Calculated properties

With r²SCAN, we obtain for NbZrO$_{4}$ (space group P2$_{1}$/c) (remark: has imaginary modes; without LO-TO splitting) an ω$_{max}$(Γ) of 711 cm^-1. With r²SCAN, we obtain for CsLu2Cu3Se5 (space group Cmcm) (remark: has imaginary modes; without LO-TO splitting) an ω$_{max}$(Γ) of 231 cm^-1. With r²SCAN+rVV10, we obtain for PuCuFrS$_{3}$ (space group Cmcm) (remark: has imaginary modes; without LO-TO splitting) an ω$_{max}$(Γ) of 319 cm^-1. Calculations on MnCsI$_{3}$ (space group P6$_{3}$/mmc) with r²SCAN+U+rVV10 (remark: without LO-TO splitting) yield an ω$_{max}$(Γ) of 183 cm^-1.